Mn5V2O8(OH)4 (#12) was studied in r2SCAN+U, where its average volume per atom equals 10.6 Å³ per atom.
Within DFT-r2SCAN, YMgRhAg (#216) is found to have an average volume per atom of 19.2 Å³ per atom.
Yb(O2)F2 (#12) was studied in r2SCAN+rVV10, where its average volume per atom equals 12.3 Å³ per atom.
Within DFT-r2SCAN, CrAu14Ge (#38) is found to have an average volume per atom of 17.4 Å³ per atom.
Within DFT-r2SCAN, CaPdZnGe2 (I-4m2) is found to have an average volume per atom of 18.6 Å³ per atom.
Within r2SCAN+rVV10, CsRbCdBr4 (#11) is found to have an average volume per atom of 37.5 Å³ per atom.
Na4CuIn3O8 (C2/m) was studied in DFT-r2SCAN, where its average volume per atom equals 12.1 Å³ per atom.
Within DFT-r2SCAN, In2Ga3P3S3 (#25) is found to have an average volume per atom of 23.2 Å³ per atom.